Computed values

When a surface Hf atom (bonded to 6 O, and to O of the adsorbate; 1.2 Å below the adsorbate-free surface's top heavy atom) beside intact adsorbed acetic acid on bare monoclinic HfO2(001) (coverage 0.95 per nm²) is calculated with r2SCAN ΔSCF on r2SCAN+rVV10 geometries (remark: its lab check passed, but had no case like this; the surface is metastable, as it has a lower form; at best metastable, as a reacted form is lower; a bond of the surface opens; less sure for a transition metal in a compound), the Hf 4f7/2 relative binding energy (substrate line set to zero) is 0.11 eV, the initial-state component of the Hf 4f7/2 binding energy shift with respect to the substrate line is -0.06 eV and the final-state contribution to the Hf 4f7/2 core-level shift relative to the substrate peak is 0.17 eV.